First-principles data

Ni₅Ag₂Sn [I4/mmm]; hybrid DFT (HSE06); formation energy: 0.1 eV/atom
Ba2Cu2STeF2 [P4mm]; hybrid DFT (HSE06); calculated smallest direct gap: 2.383 eV